Simulation summary

When a Sb_Ga center in wurtzite GaN (P6_3mc) (charge +1, spin 1/2, about C3v symmetry, nucleus: Sb with 4 N at 2.07 to 2.12 Å, part of the defect, 2.12 Å from the atom with the most spin) is calculated with HSE06 (remark: the isotropic part lacks core polarization), the ¹²¹Sb Fermi contact hyperfine constant is 10026 MHz and the anisotropic ¹²¹Sb hyperfine constant b (A∥ = a + 2b) is -5.13 MHz.